{"compound": "CdZn3(CN2)4", "space_group": "No. 5", "method": "HSE06", "computed VBM–CBM gap [eV]": 3.55}
{"compound": "SnTe3O8", "space_group": "No. 206", "method": "HSEsol", "computed VBM–CBM gap [eV]": 4.85}
{"compound": "NdNi2Sb2", "space_group": "No. 139", "method": "r²SCAN", "remark": "4f levels left out", "computed VBM–CBM gap [eV]": 0.00}
{"compound": "K6MgBr2Cl6", "space_group": "No. 225", "method": "DD-RSH-CAM with spin-orbit coupling", "computed VBM–CBM gap [eV]": 8.50}
{"compound": "CdInGaSnP4", "space_group": "No. 82", "method": "HSE06+D3", "computed VBM–CBM gap [eV]": 1.62}
{"compound": "MgAl2SiN4", "space_group": "No. 31", "method": "DD-r2SCANH", "computed VBM–CBM gap [eV]": 6.78}
{"compound": "Mg3BeSi2O8", "space_group": "No. 146", "method": "HSE06", "computed VBM–CBM gap [eV]": 6.43}
{"compound": "Ag2Zn2Fe(PO4)3", "space_group": "No. 4", "method": "r2SCAN+U", "computed VBM–CBM gap [eV]": 2.06}
{"compound": "MgPtBe4", "space_group": "No. 216", "method": "r²SCAN", "computed VBM–CBM gap [eV]": 0.36}
{"compound": "SrSnSeS2", "space_group": "No. 62", "method": "HSE06+D3", "computed VBM–CBM gap [eV]": 1.42}
{"compound": "Co2Ni5Pd", "space_group": "No. 123", "method": "r²SCAN", "computed VBM–CBM gap [eV]": 0.00}
{"compound": "Cu2HfO3", "space_group": "No. 193", "method": "r2SCAN+U", "computed VBM–CBM gap [eV]": 1.95}